Computed values

r²SCAN+rVV10 gives polar orthorhombic (Pca21) ZrO₂ with Lu on 6.25% of the cation sites and compensating vacancies on 1.56% of the O sites ((111) layer biaxially strained by -2%, one Zr₃₀Lu₂O₆₃ quasirandom cell, no configurational averaging) a Born effective charge Z* of Lu (average) of 3.88 e, a Born effective charge Z* of Zr (average) of 5.34 e and a Born effective charge Z* of O (average) of -2.67 e. r²SCAN+rVV10 gives t-HfO₂:Lu (P42/nmc) with 6.25% Lu on the cation sublattice and 1.56% charge-compensating V_O on the O sublattice (unstressed, disorder represented by a single Hf₃₀Lu₂O₆₃ quasirandom cell) a Born effective charge Z* of Lu (average) of 3.93 e, a Born effective charge Z* of Hf (average) of 5.25 e and a Born effective charge Z* of O (average) of -2.63 e. r²SCAN+rVV10 predicts that monoclinic (P21/c) Hf0.5Zr0.5O2 with Lu on 18.8% of the cation sites and compensating vacancies on 4.69% of the O sites (stress-free, one quasi-random Hf13Zr13Lu6O61 cell) (remark: the monoclinic phase is strongly distorted) has a Born effective charge Z* of Lu (average) of 3.84 e, a Born effective charge Z* of Hf (average) of 5.07 e, a Born effective charge Z* of Zr (average) of 5.13 e and a Born effective charge Z* of O (average) of -2.55 e. r²SCAN+rVV10 predicts that polar orthorhombic (Pca21) Hf0.5Zr0.5O2 with Lu on 6.25% of the cation sites and compensating vacancies on 1.56% of the O sites ((111) film at +2% biaxial strain, one quasi-random Hf15Zr15Lu2O63 cell) has a Born effective charge Z* of Lu (average) of 3.85 e, a Born effective charge Z* of Hf (average) of 5.22 e, a Born effective charge Z* of Zr (average) of 5.29 e and a Born effective charge Z* of O (average) of -2.62 e. r²SCAN+rVV10 gives Hf₀.₅Zr₀.₅O₂:Lu,Ta (12.5 and 12.5 cat%, respectively) in the monoclinic P21/c phase (unstressed, disorder represented by a single Hf₁₂Zr₁₂Lu₄Ta₄O₆₄ quasirandom cell) a Born effective charge Z* of Lu (average) of 3.85 e, a Born effective charge Z* of Hf (average) of 5.21 e, a Born effective charge Z* of Zr (average) of 5.27 e, a Born effective charge Z* of Ta (average) of 6.25 e and a Born effective charge Z* of O (average) of -2.60 e. r²SCAN+rVV10 predicts that polar orthorhombic (Pca21) HfO₂ with Lu on 6.25% of the cation sites and compensating vacancies on 1.56% of the O sites ((001) layer biaxially strained by 0%, one Hf₃₀Lu₂O₆₃ quasirandom cell, no configurational averaging) has a Born effective charge Z* of Lu (average) of 3.84 e, a Born effective charge Z* of Hf (average) of 5.17 e and a Born effective charge Z* of O (average) of -2.58 e.